{"compound": "MgCdCl4 (magnesium cadmium chloride)", "space_group": "C2/m", "method": "WC", "calculated band gap [eV]": 3.77}